Computed values

Compound, System, Method, Remark, G(products) − G(reactants) at 25 °C [kJ mol⁻¹]
the aqueous reaction CH3C(O)OOH + Ge(OH)(GeH3)(SiH3)2 → CH3COOH + Ge(OH)(GeH3)(SiH3)(OSiH3), "undissociated molecules at 1 mol/L in pure water, no explicit solvent", PBE0-D3(BJ)/SMD//B3LYP-D4, checked against only a few measurements, -421.6